In5GaN6(10-10) surface in P31m, trigonal, 15.6 Å thin film; r2SCAN; calculated smallest direct gap 0.557 eV
GaAl2P3(11-20) surface in P3m1, trigonal, 7.7 Å thin film; HSE06; electron affinity 4.10 eV